The (001) surface of AuCu2 [I41/amd] (11.5 Å film) was studied in r2SCAN+rVV10+SOC, where its WF equals 4.93 eV. Within r2SCAN, the rhombohedral CaSrBa2(11-20) surface [R3m] (4.2 Å thick layer) is found to have a WF of 2.42 eV.